DFT results

amorphous InGaZnO$_4$ quenched at 270 K/ps, O atom (bonded to 1 In, 1 Ga and 1 Zn; 2.80 Å from the defect) at interstitial H (charge -1; as H on metal; nearest metals Ga at 1.7 Å, Zn at 1.8 Å, Zn at 2.6 Å, In at 3.0 Å and Ga at 3.1 Å) by LAK on r2SCAN geometries (remark: such values missed their lab check; a learned potential made the glass; usually not the lowest form at this charge) → nuclear quadrupole coupling constant C_Q of ¹⁷O -3.19 MHz